We ran HISS on the (11-20) surface plane of francium yttrium oxide FrYO2 (space group P63/mmc) (3.5-Å-thick slab) and found that its computed band gap is 4.23 eV.
We ran DFT-r2SCAN on a neutral Mo vacancy (Vac(Mo)) (site 1 of 4) in vanadium molybdenum nitride V3Mo5N8 (space group P2/m) (periodic cell with 32 atoms) and found that its mean outward shift of the defect site's first shell of neighbours is 0.058 Å and its largest shift of a host atom is 0.305 Å.